With PBEsol+DMFT, we obtain for TaNi2Te2 (space group Pnma) a long-time d-shell moment in the paramagnet (maximum over sites) of 0.070 μ_B, a maximum instantaneous local moment of a d shell of 1.014 μ_B and a quasiparticle mass enhancement of 1.184.
Calculations on Cd_Pd (site 2 of 4) in Pd9NiSn2 (space group P4/mmm) (11.1% Cd-doped) with PBEsol+DMFT (remark: doubtful: differences from other cells or methods may come from unequal k-meshes, smearings or other settings) yield a long-time d-shell moment in the paramagnet (maximum over sites) of 0.849 μ_B.